* the gas-phase dissociative ionization e⁻ + GaH(AsH3) → Ga(AsH3) + H⁺ + 2 e⁻: PBE0-D3(BJ)//ωB97X-D3(BJ) (remark: not checked against measurements) thermochemical threshold energy at 0 K 16.32 eV
* gas-phase dissociative ionization e⁻ + Cu(acac)2 → Cu(acac) + acac⁺ (rearranged) + 2 e⁻, acac: acetylacetonato: PBE0-D3(BJ)//ωB97X-D3(BJ) (remark: not checked against measurements) thermochemical threshold energy at 0 K 11.54 eV
* gas-phase dissociative ionization e⁻ + BMe(NMe2)2 → BMe(NMe2)⁺ + NMe2 + 2 e⁻: r2SCAN-D4//ωB97X-D3(BJ) (remark: not checked against measurements) thermochemical threshold energy at 0 K 10.04 eV
* gas-phase DI process e⁻ + W(CO)(N2) → 2e⁻ + W(N2)⁺ + CO: r2SCAN-D4//ωB97X-D3(BJ) (remark: not checked against measurements; a ground state's spin is unsure) thermochemical threshold energy at 0 K 9.00 eV